DFT results

inward diffusion of N at the stepped Ru(10-15) surface, 1.0 N atoms/nm², from its most stable site up to 2.15 Å deep to that 2.15 to 4.3 Å deep
functional: BEEF-vdW on rescaled rev-vdW-DF2 geometries
remark: not checked against measurements; not the effective barrier, as the route passes a lower minimum that would trap the atom
saddle-point energy relative to the initial site, ZPE not included: 2.41 eV